First-principles data

With ωB97X-D3(BJ), we obtain for gaseous SbCl3(SMe2) (name: trichloro(dimethyl sulfide)antimony) a shortest Sb–Cl bond length (central atom to ligand) of 2.332 Å, a longest Sb(center)–Cl(ligand) distance of 2.361 Å, an interatomic distance d(Sb-S) of 3.018 Å, a min ∠Cl-Sb-Cl of 93 deg, a largest Cl–Sb–Cl bond angle of 98 deg and a narrowest Cl–Sb–S angle of 79 deg.